oxygen-modified NiSi(010) (initially bare, 3.5 adsorbed O/nm², Pnma indexing with b as the smallest lattice constant), surface unit cell of 1.13 nm²; RPBE//r2SCAN+rVV10 (remark: a rebuilt layer, which a real surface needn't reach; the starting surface has a lower form); WF 4.92 eV; work function shift with respect to the unmodified surface 0.38 eV
Mo3Al (Pm-3n), free-standing 1.42 nm thick (100) film, 11 atomic layers, both faces Al/Mo-terminated; PBEsol on rescaled r2SCAN geometries (remark: this method missed its lab check on elements' work functions); work function Φ 4.71 eV
1,5-cyclooctadiene (cod) adlayer on Ir(100), 1.86 nm² cell, cod: 1,5-cyclooctadiene; rev-vdW-DF2; work function Φ at 2.7 nm⁻² 4.42 eV; mean Bader charge per adsorbate at 2.7 per nm² -0.16 e; work function Φ at 3.2 nm⁻² 4.45 eV; mean Bader charge per adsorbate at 3.2 per nm² -0.15 e
PtAl (No. 198), self-supporting film (orientation (100), thickness 4.88 nm), 40 layers of atoms, each face ending in aluminum and platinum, cut 0.92 Å above the Al/Pt layer beneath; RPBE on rescaled r2SCAN geometries (remark: this method missed its lab check on elements' work functions); work function Φ 4.40 eV
Al(CH3)(ads) on Rh(100), 1.16 nm² surface supercell; rev-vdW-DF2 (remark: lies above a mixture of thinner and denser layers in rev-vdW-DF2); work function Φ at 3.4 nm⁻² 5.03 eV; mean Bader charge per adsorbate at 3.4 per nm² 1.24 e; work function Φ at 5.2 nm⁻² 5.00 eV; mean Bader charge per adsorbate at 5.2 per nm² 1.23 e
Os2Al3 (I4/mmm), free-standing 0.66 nm thick (110) film, 3 atomic layers; r²SCAN (remark: this method missed its lab check on elements' work functions); work function Φ 4.81 eV
an adlayer of ZrCp on Al-terminated D023-ZrAl3(110), 1.47 nm² cell; rev-vdW-DF2; work function Φ at 2.7 nm⁻² 4.02 eV; mean Bader charge per adsorbate at 2.7 per nm² 0.60 e; work function Φ at 3.4 nm⁻² 3.93 eV; mean Bader charge per adsorbate at 3.4 per nm² 0.53 e; work function Φ at 4.1 nm⁻² 2.99 eV; mean Bader charge per adsorbate at 4.1 per nm² 0.37 e
niobium phosphide (No. 109), self-supporting film (orientation (112), thickness 1.09 nm), asymmetric slab of 10 atomic layers, ordered Cl adlayer (3.4 atoms/nm²) on the Nb-terminated top surface; r²SCAN (remark: this method missed its lab check on elements' work functions; magnetic here, unlike the bulk, perhaps spuriously); electron work function W, mean of the top and bottom sides 4.62 eV
dimolybdenum nitride (No. 141), free-standing [110] NW (diameter 0.48 nm), modeled as a periodic Mo6N3 cell of 9 atoms; PBEsol on rescaled r2SCAN geometries (remark: this method missed its lab check on elements' work functions; partly reconstructed from the ideal cut); work function Φ 3.88 eV
initially bare Ag(111), after adsorbing 6.9 S per nm², 0.86 nm² cell; r2SCAN+rVV10 (remark: a rebuilt layer, which a real surface needn't reach; this method missed its lab check on level shifts); WF 4.96 eV; work function shift with respect to the unmodified surface 0.45 eV
OsAl (No. 221), free-standing [111] NW (diameter 0.81 nm), modeled as a periodic Al10Os10 cell of 20 atoms; PBEsol on rescaled r2SCAN geometries (remark: this method missed its lab check on elements' work functions; partly reconstructed from the ideal cut); work function Φ 4.85 eV
Al3Ir (No. 194), free-standing [10-10] NW (diameter 0.56 nm), modeled as a periodic Al9Ir3 cell of 12 atoms; RPBE on rescaled r2SCAN geometries (remark: this method missed its lab check on elements' work functions; partly reconstructed from the ideal cut; counted from a Fermi level inside its gap); work function Φ 4.08 eV
Au(100) slab, initially bare, with S surface coverage of 5.9 atoms per square nanometre, surface unit cell of 1.34 nm²; RPBE//r2SCAN+rVV10 (remark: a rebuilt layer, which a real surface needn't reach; r2SCAN+rVV10 missed its lab check on level shifts); WF 5.32 eV; work function shift with respect to the unmodified surface 0.47 eV
adlayer of Me-amd on Al/Ru-terminated RuAl(110), 1.77 nm² cell, Me-amd: N,N'-dimethylacetamidinate; rev-vdW-DF2 (remark: a forced packing, past saturation); work function Φ at 3.9 nm⁻² 2.68 eV; mean Bader charge per adsorbate at 3.9 per nm² -0.65 e
NH3 adlayer on the Al/Cu-terminated (101) surface of θ-CuAl2, 1.41 nm² surface supercell; rev-vdW-DF2; work function Φ at 5.7 nm⁻² 2.17 eV; mean Bader charge per adsorbate at 5.7 per nm² -0.21 e; work function Φ at 6.4 nm⁻² 2.19 eV; mean Bader charge per adsorbate at 6.4 per nm² -0.22 e
platinum (No. 225), self-supporting film (orientation (111), thickness 1.13 nm), 5 atomic layers thick, top surface covered by an ordered nitrogen overlayer at 7.5 atoms nm⁻²; GGA-PBEsol (remark: this method missed its lab check on elements' work functions; the adsorbed layer is unstable against desorbing as molecules); electron work function W, mean of the top and bottom sides 6.03 eV
initially bare Ru(10-10), after adsorbing 8.7 F per nm², 0.92 nm² cell; r2SCAN+rVV10 (remark: its electronic state is in doubt; r2SCAN+rVV10's magnetism here may be an artefact; this method missed its lab check on level shifts); WF 6.58 eV; work function shift with respect to the unmodified surface 1.72 eV
W2N (I41/amd), free-standing 0.48 nm diameter [110] nanowire, 9 atoms per repeat, as W6N3; RPBE on rescaled r2SCAN geometries (remark: this method missed its lab check on elements' work functions; partly reconstructed from the ideal cut); work function Φ 3.79 eV
PtAl2 (Fm-3m), free-standing 1.46 nm diameter [110] nanowire, 41 atoms per repeat, as Al27Pt14; RPBE on rescaled r2SCAN geometries (remark: this method missed its lab check on elements' work functions); work function Φ 4.13 eV
Pt2Al3 (P-3m1), free-standing 1.03 nm diameter [10-10] nanowire, 38 atoms per repeat, as Al22Pt16; RPBE on rescaled r2SCAN geometries (remark: this method missed its lab check on elements' work functions); work function Φ 4.46 eV
ZrN(100) slab, initially bare, with Cl surface coverage of 1.2 atoms per square nanometre, surface unit cell of 0.84 nm²; r2SCAN+rVV10; WF 3.46 eV; work function shift with respect to the unmodified surface 1.18 eV
CoSi (P213), free-standing 1.35 nm diameter [110] nanowire, 84 atoms per repeat, as Co42Si42; RPBE on rescaled r2SCAN geometries (remark: this method missed its lab check on elements' work functions); work function Φ 4.48 eV
adsorbed NH3 on Al/Cu-terminated η2-CuAl(001), axes b < c < a, 1.23 nm² surface supercell; rev-vdW-DF2; work function Φ at 6.5 nm⁻² 2.26 eV; mean Bader charge per adsorbate at 6.5 per nm² -0.23 e
MoP (P-6m2), free-standing 1.13 nm thick (11-20) film, 7 atomic layers, with 5.6 N atoms/nm² adsorbed in an ordered layer on the top face; RPBE on rescaled r2SCAN geometries (remark: this method missed its lab check on elements' work functions); electron work function W, mean of the top and bottom sides 4.72 eV
NiAl (Pm-3m), free-standing 2.33 nm diameter [100] nanowire, 104 atoms per repeat, as Al52Ni52; RPBE on rescaled r2SCAN geometries (remark: this method missed its lab check on elements' work functions); work function Φ 4.28 eV
initially bare CoSi2(111), ending in a Si-Co-Si trilayer, after adsorbing 3.6 I per nm², 1.10 nm² cell; r2SCAN+rVV10; WF 4.69 eV; work function shift with respect to the unmodified surface -0.64 eV
ZrSi2 (Cmcm), free-standing 3.96 nm thick (010) film, 26 atomic layers, both faces Si-terminated and cut 2.14 Å above the next Zr layer; PBEsol on rescaled r2SCAN geometries (remark: this method missed its lab check on elements' work functions); work function Φ 5.30 eV
Nb(110) slab, initially bare, with S surface coverage of 13.0 atoms per square nanometre, surface unit cell of 0.92 nm²; r2SCAN+rVV10 (remark: a rebuilt layer, which a real surface needn't reach; this method missed its lab check on level shifts); WF 4.12 eV; work function shift with respect to the unmodified surface -0.57 eV
Cu(100) slab, initially bare, with F surface coverage of 15.8 atoms per square nanometre, surface unit cell of 1.01 nm²; RPBE//r2SCAN+rVV10 (remark: a rebuilt layer, which a real surface needn't reach; r2SCAN+rVV10 missed its lab check on level shifts); WF 6.28 eV; work function shift with respect to the unmodified surface 1.93 eV
tantalum arsenide (No. 109), self-supporting film (orientation (001), thickness 0.59 nm), asymmetric slab of 4 atomic layers, ordered N adlayer (8.4 atoms/nm²) on the Ta-terminated top surface; r²SCAN (remark: this method missed its lab check on elements' work functions); electron work function W, mean of the top and bottom sides 5.97 eV
NO adsorbed on Si/Ti-terminated Ti5Si3(0001), 1.44 nm² surface supercell; rev-vdW-DF2 (remark: the surface itself rearranges; at best metastable in rev-vdW-DF2; the program warned about an electronic state); work function Φ at 8.3 nm⁻² 5.89 eV; mean Bader charge per adsorbate at 8.3 per nm² -1.48 e
NbSi2 (P6222), free-standing 1.32 nm thick (0001) film, 6 atomic layers; r²SCAN (remark: this method missed its lab check on elements' work functions); work function Φ 4.04 eV